First-principles data

- Rh(acac)(cod) adsorbed on Rh(211), acac: acetylacetonate, cod: 1,5-cyclooctadiene: rev-vdW-DF2 (remark: this method missed its lab check on binding energies) G<sub>ads</sub> (harmonic), 10 Pa, 200 °C -2.12 eV, G<sub>ads</sub> (harmonic), 10 Pa, 300 °C -1.80 eV, G<sub>ads</sub> (harmonic), 10 Pa, 400 °C -1.49 eV
- HF-mediated scission of the B–N bond in B(NH<sub>2</sub>)<sub>2</sub>–NHB(NH<sub>2</sub>)<sub>2</sub> in water (boron nitride cluster model), extra explicit waters: 3, etchant: 1 M, mechanism: associative: r2SCAN-D4/SMD//B3LYP-D4 (remark: this method missed its lab check; in ωB97M-V/SMD it lies below a neighboring minimum, so is no barrier from that side) G(TS2) − G(separated reactants) for H transfer at 25 °C 11.3 kJ mol⁻¹, relative Gibbs energy of the third transition state (hydrogen transfer, 25 °C, separated reactants = 0) 9.4 kJ mol⁻¹
- SiMe3(NMe2) adsorbed on bare 4H-SiC(11-20), non-dissociative adsorption, θ = 0.93 nm⁻²: r2SCAN+rVV10 (remark: at best metastable, as a reacted form is lower in r2SCAN+rVV10) d<sub>min</sub>(N_ads-Si_surf) 1.99 Å, largest change in d(Si–N) from the free to the adsorbed molecule 0.151 Å, largest change in d(C–N) from the free to the adsorbed molecule 0.054 Å, largest change in d(Si–C) from the free to the adsorbed molecule -0.012 Å
- surface-bound CH<sub>3</sub>CHCH on aluminum-terminated Ni<sub>2</sub>Al<sub>3</sub>(10-11): rev-vdW-DF2 (remark: this method missed its lab check) formation energy relative to CH<sub>4</sub>(g) and H<sub>2</sub>(g) 2.08 eV
- gaseous CaMe2, name: dimethylcalcium: binary-encounter-Bethe (BEB) theory on G0W0 levels//ωB97X-D3(BJ) (remark: not checked against measurements) electron-impact TICS at 8 eV 0.100 Å², electron-impact TICS at 10 eV 0.983 Å², electron-impact TICS at 12 eV 1.93 Å², electron-impact TICS at 15 eV 4.04 Å², electron-impact TICS at 20 eV 6.86 Å², electron-impact TICS at 30 eV 10.2 Å²
- cerium-doped ZrO<sub>2</sub> in the polar Pca2_1 phase, Ce on 12.5% of cation sites, ε = 0% (biaxial), (001) film, Zr<sub>28</sub>Ce<sub>4</sub>O<sub>64</sub> SQS supercell, uniform P reversal, oxygen moving across the cation planes via a Pbcm structure: DFT (PBEsol) (remark: the same calculation in r2SCAN+rVV10 missed its lab check; real films switch at far lower fields) intrinsic E<sub>c</sub> from the steepest slope of the path (forward) 13.6 MV/cm, E<sub>c</sub>,int from the path's maximum slope, backward direction 13.5 MV/cm
- surface reaction SiH<sub>3</sub>CH<sub>3</sub>(ads) → SiH<sub>2</sub>CH<sub>3</sub>(ads) + H(ads) on Co/Si-terminated CoSi(100) initially covered with 8.5 Cl adatoms per nm², cell cross-section 1.17 nm^2: r2SCAN+rVV10//rev-vdW-DF2 (remark: not checked against measurements; the surface itself rearranges; the layer rearranges into a higher form than its reference, and a lower one may exist; the slab's lower magnetic state isn't used) surface reaction energy ΔE, each adsorbate in its own cell 0.05 eV
- Si-H bond oxidation by H<sub>2</sub>O<sub>2</sub> with F⁻ ions in aqueous solution, Si(GeH<sub>3</sub>)<sub>3</sub>-H cluster model of SiGe, microsolvated by 3 additional waters, 1 M etchant with its components preassociated, oxidation via a stepwise route: ωB97M-V/SMD//B3LYP-D4 (remark: this method missed its lab check) ΔG of the reactant complex vs. separated reactants (25 °C) 23.2 kJ mol⁻¹, activation free energy from the separated reactants to the first transition state (Si–F bond formation) at 25 °C 56.8 kJ mol⁻¹, Gibbs energy of the addition intermediate at 25 °C measured from the isolated reactants 45.7 kJ mol⁻¹, Gibbs free energy of TS2 (H–O formation, Si–H and O–O cleavage, H transfer) relative to the separated reactants at 25 °C 132.7 kJ mol⁻¹, product-complex free energy at 25 °C, referenced to the free reactants -384.6 kJ mol⁻¹